Computed values

- Hf2TiN3 (space group P-3m1, No. 164): LDA density of states within about 0.4 eV of the Fermi level 0.344 states/eV per atom
- V2SiN2S2 (space group P-6m2, No. 187): PBEsol volume 11.3 Å³ per atom